DFT results

hafnium orthosilicate in I4_1/amd, #141, H interstitial defect (H_i), charge +1, C1 symmetry, local vibrational mode: the highest of 4, mainly a stretch of O-H
functional: r²SCAN
fractional contribution of the defect's hydrogen atom to the kinetic energy of the mode: 0.94
fractional contribution to the kinetic energy of the mode from one oxygen atom located 1.00 Å from the defect hydrogen: 0.06
inclination to the c axis of the motion of the hydrogen atom in the defect: 87 degrees

amorphous In-Ga-Zn oxide (In:Ga:Zn = 4:1:1), In atom (bonded to 6 O; 2.56 Å from the defect) at interstitial H (charge +1; as a hydroxyl; nearest metals In at 2.3 Å, In at 2.6 Å, Zn at 2.6 Å, In at 2.6 Å and In at 2.8 Å)
functional: r²SCAN
remark: not checked against measurements; a learned potential made the glass; without the cell's charged background, about 0.2 eV higher per unit of positive charge; with the core hole its sign may differ
In 1s binding energy shift in the initial-state approximation, relative to the In mean in the pristine film: -0.14 eV
initial-state contribution to the In 1s binding energy shift, referenced to the same atom with no defect present: 0.26 eV

interstitial hydrogen in amorphous indium gallium zinc oxide (In:Ga:Zn = 3:1:1), 168-atom sample no. 2, Fermi level at the conduction band minimum, against ½H2
functional: HSE
remark: a learned potential made the glass; not checked against measurements; the trap may ionise in a larger cell
defect formation energy at the lowest-energy site (q = -1, OH beside two trapped electrons): 0.45 eV

reaction WO2(NH2)2(g) + e⁻ → WO(NH2)2⁻(g) + O(g)
functional: B2GP-PLYP-D3(BJ)//ωB97X-D3(BJ)
remark: not checked against measurements
0 K thermochemical threshold energy: 6.82 eV

V_O with 2 added H near the a-Al2O3/a-InGaZnO4 interface, 2.5 Å into the amorphous InGaZnO4 from interface 2
functional: HSE
remark: one site in one model; shallow levels aren't counted; the passivant doesn't stay bonded at the defect; includes a wider rearrangement of the stack
preferred charge state for a Fermi level at the valence band top of amorphous InGaZnO4: 4 e
stable charge q with the Fermi energy at the amorphous InGaZnO4 conduction-band edge: 2 e

hafnium zirconate in Pc, #7, Si incorporated on the Hf sublattice (SiHf), polar orthorhombic phase, Hf and Zr in alternate (001) planes, charge +1, spin 1/2, about C1 symmetry, nucleus: Zr with 7 O at 2.03 to 2.27 Å, 3.73 Å from the atom with the most spin
functional: DD-PBE0 on HSE06 geometries
remark: the isotropic part lacks core polarization
⁹¹Zr anisotropic hyperfine coupling constant b (A∥ = a + 2b): -0.40 MHz

monoclinic hafnium dioxide, C interstitial defect (C_i), charge +1, spin 1/2, about C1 symmetry, nucleus: O with 1 C at 1.41 Å and 3 Hf at 2.16 to 2.32 Å, 1.41 Å from the atom with the most spin
functional: HSE
¹⁷O A_iso: -13.6 MHz
¹⁷O dipolar hyperfine coupling T (A∥ = a_iso + 2T): -15.1 MHz
eQV_zz/h at the ¹⁷O nucleus: -6.72 MHz
η_EFG: 0.27
Voronoi spin population of the atom: 0.089 electrons
atomic s spin population ρs (PAW sphere): 0.002 electrons

SiH3(a) → SiH2(a) + H(a) on the Si-terminated (10-12) face of TaSi2
functional: rev-vdW-DF2
Si-H separation at the saddle point for the dissociating bond: 2.19 angstrom
ν_imag of the transition state (magnitude, slab frozen): 434 1/cm
total net Bader charge of the adsorbed species in the TS geometry: -0.59 e
zero-point energy correction to the forward activation energy: -0.10 eV